Computed values

RPBE on r2SCAN geometries predicts that Ti substituting for Ru in amorphous Ru50Zr50 (mean of the per-site values) (remark: not checked against measurements; a learned potential made the glass; sites were chosen for an easy hop of the host's atom) has a barrier to hop into a neighbouring Ru vacancy of 1.33 eV.
DFT (r2SCAN) gives Bi substituting for Ru in amorphous Ru72B28 (mean of the per-site values) (remark: not checked against measurements; a learned potential made the glass; other atoms move most in some hops; some hops end in hardly any well; only 1 site gave a value; sites were chosen for an easy hop of the host's atom) a barrier to hop into a neighbouring Ru vacancy of 0.26 eV.
RPBE on r2SCAN geometries predicts that In on Ru's site in amorphous Ru50Ti50 (mean over sites) (remark: not checked against measurements; a learned potential made the glass; some hops end in hardly any well; sites were chosen for an easy hop of the host's atom) has a barrier to hop into a neighbouring Ru vacancy of 0.28 eV.
PBEsol on r2SCAN geometries predicts that Nb substituting for Ru in amorphous Ru50Ti50 (mean of the per-site values) (remark: not checked against measurements; a learned potential made the glass; only 2 sites gave a value; sites were chosen for an easy hop of the host's atom) has a barrier to hop into a neighbouring Ru vacancy of 0.50 eV.
PBEsol on r2SCAN geometries gives Re substituting for Ru in amorphous Ru37Ta37N26 (mean of the per-site values) (remark: not checked against measurements; a learned potential made the glass; only 2 sites gave a value; sites were chosen for an easy hop of the host's atom) a barrier to hop into a neighbouring Ru vacancy of 1.37 eV.
RPBE on r2SCAN geometries gives Na substituting for Ru in amorphous Ru80P20 (mean of the per-site values) (remark: not checked against measurements; a learned potential made the glass; only 1 site gave a value; sites were chosen for an easy hop of the host's atom) a barrier to hop into a neighbouring Ru vacancy of 0.21 eV.